r2SCAN+rVV10 gives SnGeO₄ (space group P2₁/c, monoclinic) a total magnetic moment per atom of 0.00 μB per atom.

r2SCAN+rVV10 gives CuHfSnO₅ (space group Cc, monoclinic) a total magnetic moment per atom of 0.12 μB per atom.

DFT-r2SCAN predicts that BaSrCu₂S₃ (space group C2, monoclinic) has a total magnetic moment per atom of 0.00 μB per atom.

DFT-r2SCAN gives TiMoSi₂ (space group Pbam, orthorhombic) a total magnetic moment per atom of 0.00 μB per atom.

r2SCAN+U predicts that Ba11Fe6O8(AsO4)8 (space group C2/m) has a total magnetic moment per atom of 0.00 μB per atom.

r2SCANh gives SrO (space group P4/nmm) a total magnetic moment per atom of 0.00 μB per atom.

DFT-r2SCAN gives LaAg (space group Cmcm, orthorhombic) a total magnetic moment per atom of 0.00 μB per atom.

DFT-r2SCAN gives Ca₂NiAg (space group Pmma, orthorhombic) a total magnetic moment per atom of 0.00 μB per atom.

rev-vdW-DF2 predicts that monoclinic As₂Te₃ has a total magnetic moment per atom of 0.00 μB per atom.

DFT-r2SCAN predicts that AgZn₃O₄ (space group P4₂/mmc, tetragonal) has a total magnetic moment per atom of 0.00 μB per atom.

DFT-r2SCAN predicts that NaTi₂Ge₂NOF₁₈ (space group P1, triclinic) has a total magnetic moment per atom of 0.00 μB per atom.

r2SCAN+U predicts that Sc₂GaTiO₆ (space group Ibca, orthorhombic) has a total magnetic moment per atom of 0.00 μB per atom.

r2SCAN+rVV10 gives PdCrSe₃ (space group P3̄, trigonal) a total magnetic moment per atom of 0.00 μB per atom.

DFT-r2SCAN predicts that Mg₂MoO₅ (space group Cc, monoclinic) has a total magnetic moment per atom of 0.00 μB per atom.

DFT-r2SCAN gives Cu₂RuWO₆ (space group P1̄, triclinic) a total magnetic moment per atom of 0.10 μB per atom.

DFT-r2SCAN gives Sc₂NiPt (space group Fm3̄m, cubic) a total magnetic moment per atom of 0.00 μB per atom.

r2SCAN+U predicts that HoCrTeO₆ (space group P3̄1c, trigonal) (remark: 4f moments left out) has a total magnetic moment per atom of 0.00 μB per atom.

r2SCAN+U+rVV10 predicts that CoInF₇ (space group P1, triclinic) has a total magnetic moment per atom of 0.00 μB per atom.

DFT-r2SCAN gives Mg₅O₃ (space group R3m, rhombohedral) a total magnetic moment per atom of 0.00 μB per atom.

r2SCAN+rVV10 gives KNbMoO6 (space group P41) a total magnetic moment per atom of 0.00 μB per atom.

DFT-r2SCAN predicts that orthorhombic perovskite SrHfO₃ (space group Pnma, orthorhombic) has a total magnetic moment per atom of 0.00 μB per atom.

r2SCAN+U+rVV10 predicts that BaMnSc2S5 (space group Cmcm) has a total magnetic moment per atom of 0.00 μB per atom.

r2SCAN+rVV10 gives Cr₄SeS₅ (space group C2, monoclinic) a total magnetic moment per atom of 1.20 μB per atom.

DFT-r2SCAN gives Dy2MgS4 (space group Fd-3m) (remark: 4f moments left out) a total magnetic moment per atom of 0.00 μB per atom.

r2SCAN+rVV10 predicts that Y₂CoSe₂F₄ (space group P3̄m1, trigonal) has a total magnetic moment per atom of 0.00 μB per atom.

r2SCAN+U+rVV10 gives NiCr2ZrO6 (space group P-1) a total magnetic moment per atom of 0.00 μB per atom.

DFT-r2SCAN gives CaCo₃B₂ (space group P6/mmm, hexagonal) a total magnetic moment per atom of 0.00 μB per atom.

r2SCAN+rVV10 predicts that HfFe₃Ag₂As₄ (space group P2₁/c, monoclinic) has a total magnetic moment per atom of 0.00 μB per atom.

DFT-r2SCAN gives Pd₅C₃Bi (space group P3̄m1, trigonal) a total magnetic moment per atom of 0.00 μB per atom.

DFT-r2SCAN predicts that Sr₃CaH₆F₂ (space group F4̄3m, cubic) has a total magnetic moment per atom of 0.00 μB per atom.

r2SCAN+rVV10 predicts that Bi₂Sn₃Se₃ (space group Pm3̄m, cubic) has a total magnetic moment per atom of 0.00 μB per atom.

r2SCAN+rVV10 gives Fe₂NiPdAl₄ (space group R3̄m, rhombohedral) a total magnetic moment per atom of 0.00 μB per atom.